* PbSn5S6 (C2/m): LDA (remark: doubtful: it includes the strain energy of another functional's geometry) formation energy from the elements -0.5 eV/atom
* ScAl3Ge2Se2 (I4/mmm): SevenNet-0 (machine-learned potential) maximum zone-centre phonon frequency ω_max of the modelled cell 277.6 1/cm